Simulation summary

## Ni8Si (I4/mmm)
MACE-MPA-0 (machine-learned potential) results
remark: without LO-TO splitting
highest zone-center phonon: 280 cm-1

## CH4N2O (P21212), at p = 0.5 GPa
PET-MAD-S 1.6+D3(BJ) (machine-learned potential) results
remark: doubtful: it relaxed to a cell whose proportions differ from the given one's by over 8%; without LO-TO splitting
highest zone-center phonon: 3606 cm-1

## Fe4InGaN2 (P-6m2)
r2SCAN meta-GGA results
remark: doubtful; without LO-TO splitting
highest zone-center phonon: 515 cm-1

## HfSiSe (P4/nmm), -1% biaxial strain in the (100) plane
PET-OMat-S (machine-learned potential) results
remark: without LO-TO splitting
highest zone-center phonon: 328 cm-1

## Ta-Co-In compound TaCo2In (P4/mmm)
PET-OMat-S (machine-learned potential) results
remark: without LO-TO splitting
highest zone-center phonon: 212 cm-1

## ordered Hf0.25Zr0.75Sb0.5As0.5 (P3m1)
GGA-PBEsol results
remark: without LO-TO splitting
highest zone-center phonon: 268 cm-1

## Ag3VS3Te (R3m)
SevenNet-l3i5 (machine-learned potential) results
remark: without LO-TO splitting
highest zone-center phonon: 404 cm-1

## Ni-Ag-Cu-Sn compound Ni7AgCuSn3 (Imm2)
MACE-MPA-0 (machine-learned potential) results
remark: without LO-TO splitting
highest zone-center phonon: 225 cm-1